According to DFT (r2SCAN), cubic Na2O6RuTa in Fm-3m has a largest atomic moment of 1.38 μB, a magnetisation of 0.00 T, a size of the spin polarisation at Fermi level of 0.0 % and a lead of parallel spins over the best other order of -170.4 meV per magnetic atom.
At the DFT (r2SCAN) level, tetragonal CrPd3S4 in P42/m shows a net moment of 0.00 μB per atom.
At the r²SCAN+rVV10 level, NaMn2AsTe in P3m1 shows a calculated least direct gap of 1.03 eV.
According to Slack's formula on r²SCAN+rVV10's elastic constants, CuZn2GaSe4 in P-42c has a lattice thermal conductivity at 300 K by Slack's formula of 2.1 W/(m K).
According to DFT (r2SCAN), Lu2In in P63/mmc has a largest atomic moment of 0.13 μB, a magnetisation of 0.06 T, a size of the spin polarisation at Fermi level of 36 % and a lead of parallel spins over the best other order of 1 meV per magnetic atom.
According to DFT (r2SCAN), orthorhombic BiPd in Cmcm has a shear modulus of 23 GPa and a Young's modulus of 65 GPa.
According to hybrid DFT (HSE06), tetragonal BiNaS4Sn in P4122 has a band gap by HSE06 of 2.08 eV.
At the a fit to the RPA's screening (on r²SCAN's bands) level, monoclinic BaKNbO4 in C2/m shows an inverse range of the screening of 1.34 Å⁻¹.
At the hybrid DFT (HSE06) level, monoclinic MnO7S2 in C2 shows a band gap by HSE06 of 6.36 eV.
At the DFT (r2SCAN) level, monoclinic C2CaLiN in C2/m shows an energy of formation of -0.52 eV per atom.
According to DFT-PBE, LiMgRhPd in F-43m has an energy of formation of -0.38 eV per atom.
At the r²SCAN+rVV10 level, triclinic BeF6Pd in P-1 shows a volume of 11.2 Å³ per atom.
According to DFT (r2SCAN), trigonal C6FeN6Zn2 in P-31m has a volume of 12.7 Å³ per atom.
According to DFT (r2SCAN), tetragonal BeGePa in I41md has a volume of 17.9 Å³ per atom.
At the scattering in proportion to the density of states in r²SCAN level, K2CuP in Cmcm (temperature: 300, doping: 20) shows a Seebeck coefficient with 10²⁰ electrons per cm³ at 300 K, with scattering in proportion to the density of states of -40 μV/K and a Seebeck coefficient with 10²⁰ holes per cm³ at 300 K, with scattering in proportion to the density of states of 148 μV/K.
According to DFT (r2SCAN), cubic AuInPb in F-43m has a density of 10.97 g/cm³, a cohesive energy of 3.04 eV/atom and a states at Fermi level of 0.38 per eV per atom.
According to DFT-PBE, tetragonal Al5MoRe4 in P4/n has an energy of formation of -0.30 eV per atom.
According to hybrid DFT (HSE06), trigonal CsCu3O2 in P-3m1 has a calculated least direct gap of 2.97 eV, a density of 4.37 g/cm³ and an energy above competing phases of -27 meV/atom.
According to r²SCAN+U, orthorhombic LiVO(PO4) (lithium vanadyl phosphate) in Cmme (remark: the magnetic order is undecided) has a largest atomic moment of 0.71 μB, a magnetisation of 0.00 T and a lead of parallel spins over the best other order of 0.0 meV per magnetic atom.
At the hybrid DFT (HSE06) level, NaSrSb in F-43m shows a calculated band gap of 2.17 eV.
At the r²SCAN+rVV10 level, orthorhombic Ba2Sn in Pnma shows a density of 5.04 g/cm³, an energy above competing phases of -65 meV/atom and a cohesive energy of 3.43 eV/atom.
According to DFT (r2SCAN), orthorhombic MoO4P in Cmcm has a volume of 11.6 Å³ per atom.
At the r²SCAN+U level, Mn3Ge2O8 in C2 shows a density of 5.24 g/cm³ and an energy above competing phases of 22 meV/atom.
At the r²SCAN+rVV10 level, orthorhombic H3ISi in Cmc21 shows an energy of formation of -0.12 eV per atom.
At the r²SCAN+rVV10 level, Ag2HgSnS4 in I-4 shows a bulk modulus of 60 GPa.
At the DFT (r2SCAN) level, tetragonal Ba4CoO11Ti3 in I4mm shows a calculated band gap of 1.34 eV.
At the DFT (r2SCAN) level, cubic Cd3Pd2Rh2Tb in Pn-3m shows a density of 10.94 g/cm³, an energy above competing phases of 24 meV/atom and a states at Fermi level of 0.40 per eV per atom.
According to DFT (r2SCAN), YBi3O6 in R-3 has a net moment of 0.00 μB per atom.
At the r²SCAN+U level, monoclinic AgCl6Co2 in P21/m shows a density of 3.45 g/cm³ and an energy above competing phases of 13 meV/atom.
According to r²SCAN+rVV10, SrCu3O4 in Cmmm has a bulk modulus of 103 GPa.
At the r²SCAN+U level, BiGaO3 in Cm shows a volume of 14.3 Å³ per atom.
According to hybrid DFT (HSE06), β-N2SZr2 has an energy of formation of -1.89 eV per atom.